Computed values

Ca3MoN4 [Pmn21] | HSE06 | volume: 16 Å³ per atom
β-mercury peroxide, (010) face | r2SCAN | ionization potential: 5.3 eV
ScRhSi2 [Pnma] | r2SCAN+rVV10 | density: 5.64 g/cm³ | energy above competing phases: -40 meV/atom | cohesive energy: 5.88 eV/atom | states at Fermi level: 0.17 per eV per atom [lab value: density = 5.62 g/cm³ (ordered YZn3 type, from lattice constants, X-ray diffraction)]
NiGaSi [F-43m], (100) surface, no spin | r2SCAN | work function: 4.4 eV
CuZn2GaS4 [I-4] | HSE06 | theoretical band gap: 2.5 eV
Sc3HgN [Pm-3m], (110) face | r2SCAN | surface energy: 1.8 J/m²
Cu3BSe4 [I-42m] | r2SCANh | theoretical band gap: 0.0 eV
CdIn2GeP4 [I-42m] | the study of doping limits (r2SCAN, against HSE06's band edges) | n-type doping limit below the conduction-band bottom: 0.153 eV | p-type doping limit above the valence-band top: 0.45 eV
HfZr2N2 [P-3m1] | r2SCAN+rVV10 | shear modulus: 63 GPa | Young's modulus: 171 GPa
orthorhombic La2TiO5 | r2SCAN | elongation of the equilibrium shape: 1.3 | flatness of the equilibrium shape: 1.25 | share of the equilibrium shape on its main form of face: 59 % | mean surface energy of the equilibrium shape: 0.81 J/m² | formation energy of a 5 nm particle: -3.571 eV per atom | sphericity of the equilibrium shape: 0.868
BaPdGe3 [I4mm], (100) face | r2SCAN | adsorption energy of H by r2SCAN: -0.20 eV | adsorption energy of CO by r2SCAN: -0.88 eV | adsorption energy of H less that of CO by r2SCAN: 0.68 eV
Nb6AuIn [Pm-3] | r2SCAN | bulk modulus: 178 GPa
Li8Nb2O9 [P-1] | r2SCAN | depth of the self-trapped hole's level: 2.40 eV | hole self-trapping energy: 0.841 eV
chalcopyrite magnesium germanium phosphide, start: r²SCAN | G0W0@r2SCAN | least direct gap by G0W0 from r2SCAN: 2.31 eV | excess of the least direct gap over the band gap by G0W0 from r2SCAN: 0.00 eV [lab value: MgGeP2 (sphalerite, F-43m): band gap = 2.0 eV]
Ti2Ge [P-62m], (11-21) face | RPBE | adsorption energy of O by RPBE: -3.342 eV
Sc4ZrN5 [Immm] | r2SCAN | surface energy of the lowest termination of the easiest face: 1.44 J/m² | work function of the lowest termination of the easiest face: 2.37 eV